DFT results

formula & system & method & remark & result \\
\hline
(0001) surface of β-Si3N4 with 6.0 NH2 nm⁻² and 6.0 NH nm⁻² & etch step (*N)SiF3 + HCl(g) + H2O(g) → *NH + H2O(g) + SiClF3(g) (HCl breaking the last Si-N back bond, with H2O as the proton's relay; once the site has reacted with 2 HF; the site also has a dative bond), A = 1.50 nm² per surface cell & RPBE//r2SCAN+rVV10 & r2SCAN+rVV10 missed its lab check on barriers; a higher saddle may lie on the way; other bonds change too; the by-product is still bonded; the reference surface relaxed to a lower form; the saddle covers only a later part of the step; the saddle covers only part of the step & reverse barrier (from the adsorbed products) 1.22 eV \\
an O vacancy near the interface of Hf0.5Zr0.5O2/SiO2 on Si(001) & 1.3 Å into the amorphous SiO2 from interface 4, the lower (001) face of Si against SiO2, at a site bonded to 2 Si & DFT-HSE06 & one site in one model & net spin moment (charge state +1) 1 μB; shortest distance across the vacancy, Si-Si (charge state +1) 3.95 Å; largest Hirshfeld spin of one atom, on Si (charge state +1) 0.57 μB \\
SiO2(101) (α-cristobalite, 4.9 single silanols/nm²) & reaction O-B(OiPr)2* + H2O → O-B(OH)(OiPr)* + iPrOH (co-reactant's ligand exchange; following O-H* + B(OiPr)3 → O-B(OiPr)2* + iPrOH; the grafted B is bonded to one O of the surface), lateral cell size 1.63 nm² & r2SCAN+rVV10 & this method missed its lab check on barriers & activation barrier (from the adsorbed state) 0.71 eV; transition-state energy (relative to the separated reactants) 0.04 eV; reverse barrier (from the adsorbed products) 0.45 eV; overall barrier (largest rise from any state to a later one, desorption included) 1.21 eV \\
amorphous In-Ga-Zn-O (In:Ga:Zn = 1:2:1) & O atom (bonded to 1 In and 2 Ga at 1.82 to 2.28 Å), pristine structure from quench run 6 & LAK on r2SCAN geometries & such values missed their lab check; a learned potential made the glass & quadrupole coupling C_Q of ¹⁷O 4.03 MHz \\